DFT results

With PBE, we obtain for ZnPbCl6 (space group R-3, #148) a shear modulus (VRH average) of 11.90 GPa, an E_Hill of 29.68 GPa, an elastic stiffness c11 of 29.88 GPa, an elastic stiffness c12 of 6.84 GPa and an elastic stiffness c13 of 16.04 GPa.